First-principles data

## Al$_{6}$NP$_{4}$As (P3m1)
DFT (r2SCAN) results
formation energy: -0.68 eV/atom